Calculated properties

SnAl₂ (space group Immm) by r²SCAN+D3(BJ) → density of electronic states g(E) within roughly 0.2 eV on either side of the Fermi level 0.421 states/eV per atom, average band velocity magnitude at EF 14.83 10⁵ m/s
CrB (space group Cmcm) by rSCAN → density of electronic states g(E) within roughly 0.2 eV on either side of the Fermi level 0.615 states/eV per atom, average band velocity magnitude at EF 3.545 10⁵ m/s
Au₃CuSn₄ (space group P2/m) by r²SCAN → density of electronic states g(E) within roughly 0.2 eV on either side of the Fermi level 0.318 states/eV per atom
rock-salt HoP by r²SCAN (remark: not the ground state) → density of electronic states g(E) within roughly 0.2 eV on either side of the Fermi level 0.073 states/eV per atom, spin polarization near EF 24.72 %, largest local spin magnetic moment μ_spin 3.882 μB; vs experiment: ordered moment = 8.8 μB (NaCl type, for Ho, low temperature, neutron diffraction)